Relaxed structures from a DFT study of the reaction Ni(CH2CHCH2)(Cp)* → Ni(CH2CHCH2)* + (Cp)* on Al/Ni-terminated NiAl(110) precovered with 4.3 C2H5 per nm²

They can include metastable forms and reference structures, such as a clean host or a free molecule. Learned potentials proposed many of the starting structures, and made any amorphous part.

A slab (Al32C8H20Ni32), relaxed in rev-vdW-DF2 with the first 32 atoms held:
92
Lattice="9.9787 0 0 -3.3262 9.408 0 0 0 27.5" pbc="T T F"
Ni 0 0 6
Al 2.495 0 6
Ni 4.989 0 6
Al 7.484 0 6
Al -0.832 2.352 6
Ni 1.663 2.352 6
Al 4.158 2.352 6
Ni 6.652 2.352 6
Ni -1.663 4.704 6
Al 0.832 4.704 6
Ni 3.326 4.704 6
Al 5.821 4.704 6
Al -2.495 7.056 6
Ni 0 7.056 6
Al 2.495 7.056 6
Ni 4.989 7.056 6
Al 0.832 1.176 8.037
Ni 3.326 1.176 8.037
Al 5.821 1.176 8.037
Ni 8.316 1.176 8.037
Ni 0 3.528 8.037
Al 2.495 3.528 8.037
Ni 4.989 3.528 8.037
Al 7.484 3.528 8.037
Al -0.832 5.88 8.037
Ni 1.663 5.88 8.037
Al 4.158 5.88 8.037
Ni 6.653 5.88 8.037
Ni -1.663 8.232 8.037
Al 0.832 8.232 8.037
Ni 3.326 8.232 8.037
Al 5.821 8.232 8.037
Al -0.805 2.334 10.034
Ni 1.703 2.323 10.043
Al 0.852 4.679 10.002
Al 5.857 4.697 10.027
Ni 8.322 4.677 10.042
Al 2.501 7.04 10.035
Ni -0.03 7.054 10.006
Ni -3.295 9.39 10.039
Al 4.185 9.397 10.004
Ni 5.01 0.023 10.054
Al 4.181 2.348 10.088
Ni 6.663 2.33 10.099
Ni 3.383 4.73 10.113
Ni 4.996 6.994 10.102
Al -2.482 7.059 10.098
Al -0.818 9.393 10.107
Ni 8.333 1.128 11.945
Ni 0.038 3.523 11.946
Ni 1.615 5.833 11.913
Ni 3.363 8.265 11.884
Ni 5.024 3.627 11.951
Ni 6.666 5.852 12.001
Al 0.863 8.163 12.027
Al 0.829 1.184 12.119
Ni 3.35 1.173 12.063
Al 2.492 3.529 12.102
Al 7.568 3.467 12.134
Al -0.801 5.853 12.086
Al 5.841 8.222 12.105
Ni -1.627 8.212 12.222
Al 5.847 1.125 12.265
Al 4.068 5.957 12.459
C 6.473 4.249 13.748
H 5.405 3.966 13.907
H 6.452 5.359 13.911
C 4.702 1.201 14.028
H 3.578 1.312 13.967
C -1.746 8.401 14.257
H 4.985 2.158 14.49
C 3.787 6.034 14.496
H -2.788 8.632 14.535
H -1.162 9.292 14.53
H 2.724 6.316 14.597
H 1.449 8.468 14.564
H 7.287 2.533 14.874
C 7.288 3.633 14.914
H 8.344 3.946 14.882
H 3.855 5.005 14.895
H -1.877 6.309 14.891
H -0.222 6.936 14.872
H 4.624 8.015 14.916
C 5.02 0.049 14.99
C -1.27 7.206 15.079
H 6.094 0.02 15.227
H 5.715 6.683 15.334
C 4.656 6.988 15.319
H 4.461 0.142 15.937
H 6.865 3.942 15.885
H -1.343 7.425 16.162
H 4.324 7.042 16.371
